DFT results

We ran DFT (r2SCAN) on the (100) surface of Zr2CuSb3 (P-4m2) (ending in half a plane of ZrSb2 over ZrCuSb) and found that its surface energy per unit area is 1.19 J m⁻².